Simulation summary

Formula  Case  Functional  Remark  Result
Si(001)-(2×1) with its surface layer replaced by Ge, otherwise H-covered  reaction SiHCl* → Si* + HCl(g) (elimination from an adsorbed fragment; the group's Cl leaves with one of its own H atoms) bridging the two atoms of one dimer (Ge and Ge), A = 2.36 nm² per surface cell  HSE06-D3(BJ)//r²SCAN+rVV10  not checked against measurements  energy barrier 2.64 eV; ΔE‡_rev (adsorbed products) 0.44 eV
amorphous HfO2 with 6.7 OH per nm²  reaction O-H* + Hf(OtBu)4 → O-Hf(OtBu)3* + tBuOH (Hf(OtBu)4 = tetrakis(tert-butoxo)hafnium) at a full inhibitor layer of acetylacetone (enol) (bound by Hacac + OH* → C5H7O2* + H2O; 3.3 per nm²), less one molecule per cell,, 1.19 nm² cell  ωB97M-V//r²SCAN+rVV10  not checked against measurements; a surface atom is drawn up, over an unknown barrier; an unconfirmed saddle; crowded by its periodic images; one patch of a glass that a learned potential made  activation barrier relative to the adsorbed state 2.05 eV
amorphous SiO₂ with a methylated surface, used as a model of SiOCH, having 2.8 Si-CH₃ and 1.4 OH per square nanometer  reaction O-H* + Mo(PhEt)2 → O-Mo(PhEt)(PhEt·H)* (Mo(PhEt)2 = bis(ethylbenzene)molybdenum), A = 1.45 nm² per cell  HSE06-D3(BJ)//r²SCAN+rVV10  r2SCAN+rVV10 missed its lab check on barriers; a lower path may exist; one patch of a glass that a learned potential made; the saddle may be that of another motion; the slab may have a lower form  activation barrier relative to the adsorbed state 1.57 eV; ETS relative to the separated reactants 0.57 eV
Si(100) (2×1) surface with two H per dimer, one on each dimer atom  reaction Si-H* + SiH(NMe2)3 → Si-SiH(NMe2)2* + HNMe2 (ligand exchange on a hydrogen-ended surface), A = 1.18 nm² per surface cell  ωB97M-V//r²SCAN+rVV10  not checked against measurements  Ea from the adsorbed state 1.23 eV; ETS relative to separated reactants 0.57 eV; ΔE‡_rev (adsorbed products) 0.84 eV; Ea,overall incl. desorption (largest energy increase from any state to a later one) 1.23 eV
clean C54-TiSi₂(001)  reaction SiMe3(NMe2) → SiMe3* + NMe2* (with further changes of bonds; SiMe3(NMe2) = (dimethylamino)trimethylsilane), A = 1.57 nm² per cell  r²SCAN+rVV10  this method missed its lab check on barriers; includes a rearrangement of the surface; the slab has a lower form  activation barrier relative to the adsorbed state 1.10 eV
hydroxylated monoclinic ZrO2(-111), with 4.5 bridging OH per nm²  reaction O-H* + WF6 → O-WF5* + HF (first ligand exchange), in-plane supercell area of 1.33 nm²  r²SCAN+rVV10  this method missed its lab check on barriers; other bonds change too  activation barrier (from the start of the path) 0.87 eV; TS energy relative to isolated reactants -1.97 eV; ΔE‡_rev (adsorbed products → TS) 1.12 eV
amorphous Ta₂O₅ with 4.7×10¹⁴ OH/cm²  reaction C5H7O2* + H2O → Hacac + OH* at a full inhibitor layer of acetylacetone (enol) (bound by Hacac + OH* → C5H7O2* + H2O; 3.1 per nm²), A = 1.27 nm² per cell  optB88-vdW//r²SCAN+rVV10  r2SCAN+rVV10 missed its lab check on layers' densities and losses; one patch of a glass that a learned potential made; the slab has a lower form; the top comes before the co-reactant splits  activation barrier relative to the adsorbed state 0.49 eV; ETS relative to the separated reactants -0.06 eV
clean TiN(100) surface  reaction [C2H3O2]* + MoO2Br2 → Br* + [C2H3O2]MoO2Br* at a full inhibitor layer of acetic acid (bound by AcOH → C2H3O2* + ½ H2; 5.6 per nm²), A = 1.78 nm² per cell  optB88-vdW//r²SCAN+rVV10  not checked against measurements; from a constrained structure, not a true saddle; the adsorbed precursor is ionized, so this holds only at about one per cell; the constraint may raise the top  activation barrier relative to the adsorbed state 1.38 eV
Mo(110) with 3.6 F per nm² on its terrace  etch step *MoO2 + *F → MoO2F(g) (the Mo is an adatom, and takes F from the terrace), 1.12 nm² cell  rev-vdW-DF2//r²SCAN+rVV10  not checked against measurements; a higher saddle may lie on the way  reaction barrier 1.02 eV; barrier for the reverse step, starting from the adsorbed products 0.26 eV
bare tungsten(110)  reaction AcOH → C2H3O2* + H* (by C-H scission; AcOH = acetic acid), A = 1.13 nm² per cell  optB88-vdW//r²SCAN+rVV10  r2SCAN+rVV10 missed its lab check on barriers; the adsorbed molecule has a nearly broken bond  activation barrier relative to the adsorbed state 0.99 eV
a-Si₃N₄ surface bearing 4.3 NH₂ groups and 4.3 NH groups per nm²  reaction BuSH → SBu* + H* (by S-H scission, opening one of the surface's Si-N bonds; BuSH = butanethiol), A = 1.16 nm² per cell  ωB97M-V//r²SCAN+rVV10  r2SCAN+rVV10 missed its lab check on barriers; its edge-sharing tetrahedra may be unusually reactive; one patch of a glass that a learned potential made; the slab has a lower form  activation barrier relative to the adsorbed state 0.77 eV; ETS relative to the separated reactants 0.00 eV
Ge(111) with a monolayer of H (one on each outermost Ge atom)  etch step (*Ge)3GeH + NH3(g) → (*Ge)2GeH(NH2) + *GeH (NH3 breaking the Ge-Ge back bond), simulation cell of 1.25 nm²  rev-vdW-DF2//r²SCAN+rVV10  r2SCAN+rVV10 missed its lab check on barriers  Ea (from the adsorbed state) 2.04 eV; TS energy relative to isolated reactants 1.90 eV; reverse activation barrier 0.70 eV; overall energy barrier (largest rise from any state to a later one) 2.04 eV
clean Ge(001)-(2×1) surface with P as the topmost atomic layer  reaction 2 P (top layer) → P2(g) + a dimer vacancy (desorption of a group V dimer) at the two atoms of one dimer (bare P and bare P), A = 2.56 nm² per surface cell  RPBE//r²SCAN+rVV10  not checked against measurements; for the first to leave a perfect terrace; no saddle was found  energy barrier 3.78 eV
Cu₂O(100) with 5.6×10¹⁴ cm⁻² bridging OH (copper native oxide model)  reaction WF6 → WF5* + F* (with one of the surface's OH pulled off it and onto the W in the product's settled form, so that the unit has no bond to the surface), A = 1.43 nm² per cell  r²SCAN+rVV10  this method missed its lab check on barriers; a lower path may exist  activation barrier relative to the adsorbed state 0.72 eV; ETS relative to the separated reactants -0.12 eV
SiC (4H polytype, (0001) surface, each top Si singly H-terminated)  etch step (*C)SiH3 + H(g) → *C• + SiH4(g) (H• breaking the last Si-C back bond, from the Si side; once the site has reacted with 2 H2), simulation cell of 0.98 nm²  RPBE//r²SCAN+rVV10  r2SCAN+rVV10 missed its lab check on barriers; a lower path may exist; on the hexagonally stacked one of this polytype's two terraces; other bonds change too; semilocal DFT tends to lower or remove radicals' barriers  Ea (from the adsorbed state) 0.01 eV; TS energy relative to isolated reactants 0.07 eV; effective activation energy Ea,eff (largest rise from any state to any subsequent state, desorption included) 0.07 eV
GaN(0001), with three Cl for every four top Ga atoms  etch step *GaCl + HCl(g) → *GaCl-Cl + H (on 1 N) (HCl splitting its H-Cl bond), initial d(N–Ga) = 1.93, 1.94, 1.95, 1.98 Å at one N site, 1.05 nm² supercell  HSE06-D3(BJ)//r²SCAN+rVV10  not checked against measurements; a higher saddle may lie on the way; a lower path may exist; the polar slab has an unscreened field; the saddle covers only a later part of the step  Ea from the adsorbed state 2.05 eV; transition state energy with respect to the separated reactants 1.83 eV; overall barrier (largest rise from any state to a later one) 2.05 eV
bare copper(111)  reaction triazole → C2H2N3* + H* (by C-H scission; triazole = 1,2,4-triazole), A = 0.88 nm² per cell  optB88-vdW//r²SCAN+rVV10  r2SCAN+rVV10 missed its lab check on barriers  activation barrier relative to the adsorbed state 1.31 eV; ETS relative to the separated reactants 0.50 eV
H:InP(001)-2×2  reaction AsH3(g) + H* → AsH2* + H2(g) (exchange with a surface group; the molecule's H atom bonds to the surface group's H atom, and the rest of the molecule stays on the surface) at a surface P atom, one hydrogen atom per dimer, 1.39 nm² surface cell  HSE06-D3(BJ)//r²SCAN+rVV10  not checked against measurements  Ea from the adsorbed state 1.59 eV; ETS relative to separated reactants 1.10 eV; ΔE‡_rev (adsorbed products) 0.88 eV; Ea,overall incl. desorption (largest energy increase from any state to a later one) 1.59 eV
a-TiO₂ (4.1 OH/nm²) after the reaction O-H* + Ru(tmm)(CO)₃ → O-Ru(CO)₃(tmm·H)*  reaction Ru(CO)3(tmm·H)* + H2 → Ru(CO)2(tmm·H)(H2)* + CO, A = 1.46 nm² per cell  ωB97M-V//r²SCAN+rVV10  not checked against measurements; a lower path may exist; one patch of a glass that a learned potential made  activation barrier relative to the adsorbed state 1.53 eV; ETS relative to the separated reactants 1.41 eV